First-principles data

hexafluorobutadiene adsorbed on β-Si3N4(0001) with 6.0 OH and 6.0 NH per nm² (molecular adsorption, coverage 0.67 nm⁻²) was studied in r2SCAN+rVV10 (remark: not checked against measurements; the surface is metastable, as it has a lower form), where its E_ads (negative for stable adsorption) equals -0.56 eV.

A C atom (in C2H5Ga; bonded to 3 H and C) of reacted GaEt3 (split into C2H5Ga (on Rh) and 2 × C2H5 (on Rh)) on clean Rh(111) (areal coverage of 1.01 per square nanometer) was studied in r2SCAN ΔSCF on r2SCAN+rVV10 geometries (remark: its lab check passed, but had no case like this; other products may be lower; the hole is probably overscreened in this small cell; a charge-transfer final state, so the main line may lie higher), where its EB(C 1s) (EF = 0, calibrated to one experimental line) equals 284.83 eV.

Within DFT-HSE06, substitutional Cd on the Zn site in ZnInGaO4 (space group R3m, #160) (remark: this charge state isn't settled) is found to have a distance between Cd and its nearest neighbor O in the +1 charge state of 2.09 angstrom, an off-center distance of the Cd dopant, charge state +1 of 0.06 angstrom, a distance between Cd and its nearest neighbor O in the 0 charge state of 2.11 angstrom and an off-center distance of the Cd dopant, charge state 0 of 0.01 angstrom.

Within RPBE//r2SCAN+rVV10, the etch step (*CH2)(*O)2SiF + H2O(g) → (*O)2SiF(OH) + *CH3 (H2O breaking the Si-C back bond; CH2 in place of one of the site's O neighbours) on α-cristobalite SiO2(101) with 4.9 Q3 silanols per nm² (1.63 nm² surface cell) (remark: not checked against measurements) is found to have a reactant adsorption energy before reaction (negative means binding) of -0.29 eV and a reaction energy ΔEr from the isolated reactants to the product of 0.75 eV.